crystal & case & theory & remark & result \\
\hline
amorphous In-Ga oxide (In:Ga = 2:1) & 24 Ga atoms, defect-free, quenched sample 4 & DFT-r2SCAN & such values missed their lab check; a learned potential made the glass & mean size of the quadrupole coupling C_Q of ⁷¹Ga (over all) 18.2 MHz; mean size of the quadrupole coupling C_Q of ⁷¹Ga (over the 7 bonded to 4 O) 19.7 MHz; mean size of the quadrupole coupling C_Q of ⁷¹Ga (over the 16 bonded to 5 O) 17.9 MHz \\
amorphous oxide with a metal composition of In:Ga:Zn = 5:1:6 & 6 Ga atoms, sample 5, generated by quenching, no defect introduced & DFT-r2SCAN & such values missed their lab check; a learned potential made the glass & mean size of the quadrupole coupling C_Q of ⁷¹Ga (over all) 15.0 MHz; mean size of the quadrupole coupling C_Q of ⁷¹Ga (over the 5 bonded to 4 O) 15.5 MHz \\
amorphous In-Ga oxide (In:Ga = 1:5) & 60 Ga atoms, defect-free, quenched sample 6 & HSE06 on r2SCAN geometries & such values missed their lab check; a learned potential made the glass & mean size of the quadrupole coupling C_Q of ⁷¹Ga (over all) 16.4 MHz; mean size of the quadrupole coupling C_Q of ⁷¹Ga (over the 41 bonded to 4 O) 16.8 MHz; mean size of the quadrupole coupling C_Q of ⁷¹Ga (over the 19 bonded to 5 O) 15.4 MHz \\
amorphous oxide with a metal composition of In:Ga:Zn = 1:1:2 & 18 Ga atoms, sample 7, generated by quenching, no defect introduced & DFT-r2SCAN & such values missed their lab check; a learned potential made the glass & mean size of the quadrupole coupling C_Q of ⁷¹Ga (over all) 15.8 MHz; mean size of the quadrupole coupling C_Q of ⁷¹Ga (over the 17 bonded to 4 O) 15.6 MHz \\